Ca4PuTe5 (I4/mmm, #139) | r²SCAN+rVV10 | abs(m_spin) on Pu (SOC): 5.20 Bohr magnetons | total spin moment (SOC included): 5.76 μB per formula unit
BaLa2Ag (P4mm, #99) | DFT-r2SCAN | Ag 4d orbital occupancy per atom: 9.8 | occupied Ag 4d band centre relative to E_F: -4.95 eV
Y2CoCu (Amm2, #38) | r²SCAN + SOC | Co orbital moment for magnetization along the b axis: 0.061 Bohr magnetons | Co orbital magnetic moment (spin quantization axis along c): 0.067 Bohr magnetons
Na2N2O3·H2O (Pbcm, #57) | DFT-r2SCAN | N 2p orbital occupancy per atom: 2.5 | DOS-weighted average of E − E_VBM over occupied N 2p states: -5.97 eV | H 1s orbital occupancy per atom: 0.4 | DOS-weighted average of E − E_VBM over occupied H 1s states: -8.25 eV | O 2p orbital occupancy per atom: 4.8 | DOS-weighted average of E − E_VBM over occupied O 2p states: -4.26 eV